## YMnFeAl2C [Pmmm, no. 47]
PBEsol+SOC results
DOS near E_F (about ±0.4 eV): 0.653 states/eV per atom
maximum site-projected spin moment: 0.411 μB
maximum on-site orbital magnetic moment (absolute value): 0.013 μB